A tungsten atom occupying an indium lattice site adjacent to a missing indium atom in IGZO (InGaZnO<sub>4</sub>) (space group P2/m) (Ga and Zn ordered in rows, charge +1, spin 1/2, on the In site with 6 O at a mean 2.19 Å and the In site with 6 O at a mean 2.19 Å, about C1 symmetry, nucleus: In with 6 O at 2.09 to 2.28 Å, 2.23 Å from the atom with the most spin) was studied in HSE06 hybrid DFT (remark: the isotropic part lacks core polarization), where its principal ¹¹⁵In hyperfine value (smallest in size) equals -71.4 MHz, its principal ¹¹⁵In hyperfine value (middle in size) equals -72.3 MHz and its principal ¹¹⁵In hyperfine value (largest in size) equals -78.2 MHz.